Simulation summary

* AuGa (Pnma): r²SCAN calculated E_gap 0.00 eV [experimental value: band gap = 0 eV (B31, a metal, no gap)]
* UCo2Ni2Pb (Imm2): AM05 calculated E_gap 0.00 eV
* LaTlS2 (R-3m), lattice fixed to that of ErTlS2: HSE calculated E_gap 2.09 eV
* Sc2S2Te (Immm), +1.5% (001) biaxial strain: HSE calculated E_gap 1.73 eV
* BaP (P-6m2): r²SCAN calculated E_gap 0.70 eV
* SrCa3Ru2Ga2 (Cm), +2.25% shear strain between [010] and [100]: HSE calculated E_gap 0.00 eV
* Au7Ni2 (P-31m), uniaxial ε_[1-100] = -1.5%, ε_⊥ = 0: HSE calculated E_gap 0.00 eV
* BaZn (Pnma): r²SCAN calculated E_gap 0.00 eV
* Y5AgSe8 (I-4), +1.12% shear deformation between [001] and [100]: HSE12s calculated E_gap 2.35 eV
* stannite Cu2ZnGeS4: r²SCAN calculated E_gap 0.79 eV [experimental value: band gap = 2.25 eV (stannite, 300 K, direct)]
* CaZrNi2Sb2 (R3m): GGA-PBEsol calculated E_gap 0.19 eV
* LiPbBr3 (Pm-3m): r²SCAN calculated E_gap 2.01 eV
* MoTiSnS6 (P3m1): HSE calculated E_gap 0.00 eV
* RbTaBr3 (P63/mmc), on the lattice of RbVBr3: GGA-PBEsol (remark: doubtful: a missing or small moment may come from starting with too little spin, or none) calculated E_gap 0.00 eV
* Li6WO6 (R-3): HSE calculated E_gap 5.02 eV
* Mg2Ge (P-62m): r²SCAN calculated E_gap 0.00 eV [experimental value: Mg2Ge (Fm-3m): band gap = 0.55 eV (polycrystal, thermal gap, extrapolated to 0 K)]
* In7Te (Fm-3m), -1.5% uniaxial strain parallel to [110]: r2SCAN+SOC calculated E_gap 0.00 eV
* SrOsF6 (R-3m), on the lattice of BaOsF6: HSE calculated E_gap 2.19 eV
* BiSbSeTe2 (R3m): B1WC calculated E_gap 0.57 eV
* Pb2SnTi3O9 (P4/mmm), at 2 GPa: HSE calculated E_gap 2.31 eV
* Ag2HgSiS3Te (Cm), +2% biaxial strain in the (010) plane, other dimensions held: HSE calculated E_gap 1.05 eV
* Rb2PbF2I4 (I4/mmm), lattice fixed to that of Cs2PbF2I4: HSE calculated E_gap 1.30 eV
* FeCo5Li2 (I4/mmm): LDA calculated E_gap 0.00 eV
* In2NP (P3m1), ordered, space group P3m1, 12% unlike pairs: GGA-PBEsol calculated E_gap 0.00 eV